Computed values

Crystal  Symmetry  System  Functional  Remark  Result
Gd-doped wurtzite AlN with Gd on 33.3% of cation sites  -  (0001) layer under equibiaxial strain of -1%, one Al32Gd16N48 special quasi-random cell, domain-wall-free polarity inversion through the h-BN-like layered structure  r²SCAN+rVV10  4f levels left out  volume per cation site (at the transition state) 24.93 Å³; c/a ratio (at the transition state) 1.579; calculated band gap (at the transition state) 2.1 eV
B2 ReTi  -  DFT-r2SCAN optimised crystal structure  r²SCAN + Boltzmann transport with a constant relaxation time  this method missed its lab check on Hall coefficients for a constant mean free path  ordinary weak-field Hall coefficient at 295 K (negative if electron-like) 1.31 ×10⁻¹⁰ m³/C
[FeF4(H2O)2]⁻ + F⁻ = [FeF5(H2O)]²⁻ + H2O (aqueous)  -  -  PBE0-D3(BJ)/SMD//B3LYP-D4 with no outer waters  the same calculation in ωB97M-V/SMD missed its lab check; the method's mean absolute error on like measurements is 8.8 log units  log10 of the binding constant at 25 °C 9.3
amorphous InGaZnO4 (cooled at 270 K/ps)  -  O atom (bonded to 2 Ga and 2 Zn at 1.84 to 2.26 Å), defect-free, quenched sample 8  r²SCAN with semicore states  such values missed their lab check; a learned potential made the glass  quadrupole coupling C_Q of ¹⁷O -3.30 MHz
SiC  P63mc  C recoil, 4H polytype, PKA on one of the inequivalent sites with 4 Si nearest neighbors, 192-atom supercell at 0 K, recoil toward a bonded neighbor about 3° off that bond axis, 3° from the closest bond direction, 68° from the c axis, impact parameter 0.1 Å with the Si atom 1.9 Å ahead, single trajectory at a PKA energy of 42.8 eV  r²SCAN molecular dynamics  -  time of the highest potential energy 50.4 fs; distance of the struck atom from its site (at the highest potential energy) 1.64 Å; closest C-C approach in the cell 1.70 Å; closest C-Si approach in the cell 1.03 Å; closest Si-Si approach in the cell 1.86 Å
alpha-Al2O3  R-3c  Ge on Al's site next to a vacancy of O, charge 0, spin 1/2, about C1 symmetry, nucleus: Al with 5 O at 1.85 to 1.97 Å, 2.91 Å from the atom with the most spin  DFT-HSE06  the isotropic part lacks core polarization  principal ²⁷Al hyperfine value (smallest in size) 301 MHz; principal ²⁷Al hyperfine value (middle in size) 301 MHz; principal ²⁷Al hyperfine value (largest in size) 351 MHz
CHNH(ads) → CNH(ads) + H(ads) on Ni-terminated δ-Ni2Si(100) (axes b < a < c)  -  -  harmonic transition-state theory on rev-vdW-DF2  this method missed its lab check on barriers  log10 of the forward rate constant in s⁻¹ (200 °C) 4.8; log10 of the forward rate constant in s⁻¹ (300 °C) 6.5; log10 of the forward rate constant in s⁻¹ (400 °C) 7.7; log10 of the backward rate constant in s⁻¹ (300 °C, per site at unit coverages) 7.4
porous organosilicate glass (SiCOH) with two methyl groups to three Si (modelled as Si27C18O45H54)  -  reaction Si-CH3 + HF → Si-F + CH4 of one molecule with one Si-CH3 bond, at one 1.84 Å bond picked as typical, with the attacked Si bonded to 3 O and 1 C, and the leaving C to 3 H and 1 Si at angles of 110°, 111° and 112° to the bond, before the molecule comes  r²SCAN+rVV10  the glass is a bond-switching model  Bader charge of the attacked Si 3.16 e; Bader charge of the leaving C -0.76 e
RuAl  Pm-3m  Sn migration by the vacancy mechanism, on Al's site, paired with a vacancy of Al, rich limits set by the pure elements or spontaneous vacancies, ignoring other compounds  PBEsol on r²SCAN geometries  the same calculation in r2SCAN missed its lab check; a structure wasn't relaxed in its final electronic state; the vacancy wasn't relaxed in its final electronic state; diffusion in real samples may be far faster  activation energy of diffusion with equilibrium vacancies (Ru-rich) 5.58 eV; activation energy of diffusion with equilibrium vacancies (Al-rich) 6.83 eV
polar o-ZrO2 with 6.25% of the cations replaced by Si  -  zero external stress, random alloy modelled by one Zr30Si2O64 SQS  DFT-PBEsol  not checked against measurements  lattice constant a 5.290 Å; lattice constant b 5.038 Å; lattice constant c 5.049 Å
Al5La4Br2  Cmmm  structure optimized with r2SCAN, axes chosen so that b > a > c  r²SCAN with spin–orbit coupling  -  ballistic conductance per area (across the (111) plane) 0.187 ×10¹⁵ S/m²
otherwise H-covered Si(110)  -  band of the symmetric Si-H stretch of SiH3 bonded to Ge (one mode per cell) at the reacting site before the step SiH3* → SiH* + H2(g) (at two bonded surface atoms (Ge-SiH3 and Ge-H)), 1.3 nm² cell  r²SCAN+rVV10  -  harmonic wavenumber 2195 cm-1; anharmonic wavenumber (Morse estimate) 2118 cm-1; harmonic wavenumber with D in place of H 1564 cm-1
RuO3* → RuO2* + O* on Ru(10-15)  -  -  rev-vdW-DF2  this method puts whole depositions too far uphill  reaction energy (each species adsorbed separately) -1.00 eV
thermal ALD cycle IrCl(CO)3 / purge / N2H4 / purge for Ir on Ir(111)  -  doses: 10 Pa for 2 s then 100 Pa for 10 s, with 5 s purges  a mean-field microkinetic model on rev-vdW-DF2 (worse than guessing on published processes)  this model missed its lab check; the model has no sink for the precursor's carbon, so any that stays limits growth; unlimited, CVD-like growth from an endless supply of gas  net Ir growth per cycle (300 °C) 46 atoms/nm²; net Ir growth per cycle (400 °C) 2200 atoms/nm²
C  Fd-3m  chromium diffusing interstitially, path: the lowest for long-range travel, charge 0  DFT-HSE06  a rival form or path lies close; the same calculation in r2SCAN missed its lab check  migration volume (positive if pressure raises the barrier) 0.8 Å³; slope of the migration barrier with tensile biaxial strain in the (001) plane (minimum over orientations) -125 meV/%; slope of the migration barrier with tensile biaxial strain in the (001) plane (maximum over orientations) 55 meV/%; slope of the migration barrier with tensile strain under uniaxial stress along [110] (minimum over orientations) -127 meV/%; slope of the migration barrier with tensile strain under uniaxial stress along [110] (maximum over orientations) 146 meV/%
O_i in a-In-Ga-O (In:Ga = 2:1)  -  charge -1, with O bonded to Ga at 1.98 Å, In at 2.37 Å, In at 2.41 Å, In at 2.48 Å  DFT-r2SCAN  a learned potential made the glass  Bader charge of that O -1.00 e
orthorhombic Hf0.5Zr0.5O2(100) on amorphous SiO2  -  Zr atom (bonded to 6 O at 2.01 to 2.29 Å; 2.2 Å from the defect's centre; 3.7 Å into the orthorhombic Hf0.5Zr0.5O2 from the interface) at an O vacancy (charge +1; spin moment 1 μB; 3.0 Å into the orthorhombic Hf0.5Zr0.5O2 from the interface) in a stack  PBEsol ΔSCF on HSE06 geometries  atoms' shifts narrowly missed their lab check; one small model of the interface; the alloy is an ordered stand-in; includes a move of the unpaired electrons, which photoemission may not show  final-state (screening) part of the Zr 3d shift (relative to the same atom without the defect) -0.61 eV
InAs  -  Mn(In) center, μi = μi(pure element) for every species  rev-vdW-DF2 with HSE06 band edges  not checked against measurements  formation energy with Fermi level in mid gap 1.09 eV; most stable charge with Fermi level in mid gap -1 e
surface-hydroxylated anatase TiO2(001) (4.7 OH_t/nm²)  -  C atom (in C8H25HfN4; bonded to 3 H and N; one of 8 alike) of reacted Hf(NMe2)4 (turned into C8H25HfN4 (with H from the slab, on O and Ti)), adsorbate coverage of 0.78 per nm²  HSE06 ΔSCF on r²SCAN+rVV10 geometries  its lab check passed, but had no case like this; the real surface's full reconstruction is left out; other products may be lower  core-level C 1s binding energy (from the vacuum level of the adsorbate-free surface, calibrated to one measured line) 290.70 eV
the gas-phase ion-pair formation e⁻ + SiF2Br2 → SiFBr2⁺ + F⁻ + e⁻  -  -  CCSD(T)//ωB97X-D3(BJ)  not checked against measurements  thermochemical threshold energy at 0 K 11.22 eV
vacuum-separated HfO2 (111) slab containing 5 cation planes and constructed from the nonpolar orthorhombic structure (space group Pbcn)  -  indexed with a = 4.9 Å, b = 5.7 Å, c = 5.2 Å, coverage of 2 H2O per 48 Å² on each surface  r²SCAN on r²SCAN+rVV10 geometries  not checked against measurements  energy relative to the bulk monoclinic (P21/c) phase and free H2O at 0 K 166.7 meV per cation; energy of the crystal that it was cut from relative to the bulk monoclinic (P21/c) phase 92.7 meV per cation
α-cristobalite SiO2 (101) with silanol number αOH = 4.9 nm⁻² (single silanols)  -  C atom (in C6H16HfN2; bonded to 3 H and N; one of 2 alike) of the adsorbed product of the step O-H* + O-Hf(NEtMe)3* → (O)2Hf(NEtMe)2* + HNEtMe (earlier: Hf(NEtMe)4 binds at O-H and loses NEtMe as HNEtMe), adsorbate coverage of 0.61 per nm²  r²SCAN ΔSCF on r²SCAN+rVV10 geometries  not checked against measurements; the product may have lower forms  core-level C 1s binding-energy shift (relative to C bonded to 3 H and N in gaseous Hf(NEtMe)4) 0.48 eV; initial-state part of the C 1s shift (relative to C bonded to 3 H and N in gaseous Hf(NEtMe)4) 0.79 eV; final-state (screening) part of the C 1s shift (relative to C bonded to 3 H and N in gaseous Hf(NEtMe)4) -0.31 eV
the gas-phase dissociative ionization e⁻ + NFCl → NF + Cl⁺ + 2 e⁻  -  -  PBE0-D3(BJ)//ωB97X-D3(BJ)  not checked against measurements  thermochemical threshold energy at 0 K 15.05 eV
gas-phase EI fragmentation VBr4 + e⁻ → [VBr3]⁺ + Br + 2e⁻  -  -  B2GP-PLYP-D3(BJ)//ωB97X-D3(BJ)  not checked against measurements  thermochemical threshold energy at 0 K 11.32 eV